First-principles data

Within PET-MAD (a learned potential), C hopping along C(for Si³⁺)-C(for O)-C(for Si⁴⁺) at a Si(111)/SiO2 interface, model A (across 40: Si-O-Si 159°) at -2.0% strain is found to have a reaction energy ΔE for the diffusion step of 1.06 eV and an activation barrier Ea for the diffusion jump of 2.18 eV.
Within r²SCAN (VASP, relaxed), Sn substituting for Si in plane 5 (site 4, 4 Si neighbors) at the a-Ti0.33Si0.67/Si interface, sample 4 is found to have a segregation energy E_seg from the bulk of -0.0595 eV, an electron SBH shift of -0.0161 eV and a volume increase due to the dopant of 6.79 Å3.
a Σ17(410) grain boundary in Cu with C in hole 2 and its roomy atom taken out was studied in PET-MAD (a learned potential), where its segregation energy per defect equals -0.346 eV, its grain boundary energy (GBE) equals 1.26 J/m² and its grain boundary excess volume equals 0.696 Å.
oxygen on a monolayer of Tc on Au(111) was studied in PET-MAD (a learned potential), where its adsorption energy ΔE_O at θ = 1/4 ML equals -6.05 eV, its adsorption energy E_ads of the O added between 1/4 and 1/2 ML equals -4.26 eV, its differential adsorption energy of oxygen on going from 1/2 to 1 monolayer equals -3.92 eV and its perpendicular O–substrate stretch at θ = 1/4 ML equals 549 1/cm.
a 4-fold supercell of the Σ11(113) copper grain boundary with one atom removed from the large-volume site was studied in PET-MAD (a learned potential, grain ang: 20, relaxed ang: 15), where its segregation energy per defect equals 0.127 eV, its grain boundary energy (GBE) equals 0.844 J/m² and its grain boundary excess volume equals 0.375 Å.
Within PET-MAD (a learned potential), atomic oxygen on a +1.5% strained Hf(0001) surface is found to have an adsorption energy ΔE_O at θ = 1/4 ML of -7.46 eV, an adsorption energy E_ads of the O added between 1/4 and 1/2 ML of -7.04 eV, a differential adsorption energy of oxygen on going from 1/2 to 1 monolayer of -6.54 eV and a perpendicular O–substrate stretch at θ = 1/4 ML of 464 1/cm.
Within PET-MAD (a learned potential, unrelaxed), Se-doped a-Ti0.50(Si,Ge)0.50/Si0.5Ge0.5 contact sample 13 (dopant on Si site 2, plane 3, coordination: 1 Ge + 3 Si) is found to have a segregation energy E_seg from the bulk of -0.793 eV.
Within PET-MAD (a learned potential), Pb hopping along Si¹⁺-O-Si⁴⁺ at a Si(110)/SiO2 interface, model A (across 28: Si-O-Si 150°) at +6.0% strain is found to have a defect formation energy E_form, taking the atom in crystalline silicon as the reference of -0.171 eV and a reaction energy ΔE for the diffusion step of 1.38 eV.
Within CCSD(T) at the basis limit, the insertion channel of the SiH(NH2) + H3Si-I reaction is found to have a binding energy Eb of the complex of 10.63 kJ/mol, an insertion barrier height of 20.66 kJ/mol and a reaction energy ΔE of -166.75 kJ/mol.
the Σ5(310) boundary of cobalt with both its expanded and its compressed atomic site left vacant was studied in PET-MAD (a learned potential), where its segregation energy per defect equals -1.67 eV, its grain boundary energy (GBE) equals 1.78 J/m² and its grain boundary excess volume equals 0.0777 Å.
a Σ13(510) grain boundary in tungsten with boron occupying interstitial position 1 and carbon occupying interstitial position 2 was studied in PET-MAD (a learned potential), where its segregation energy per defect equals -3.18 eV, its grain boundary energy (GBE) equals -1.75 J/m² and its grain boundary excess volume equals 0.538 Å.
the Ba hop via O-Si⁴⁺-O (Si(111)/SiO2 interface, model A, around site 1, ∠Si-O-Si 117°/117°, strain -2.4%) was studied in HSE06 (VASP, on relaxed structures), where its defect formation energy E_form, taking the atom in crystalline silicon as the reference equals -5.81 eV and its reaction energy ΔE for the diffusion step equals 2.37 eV.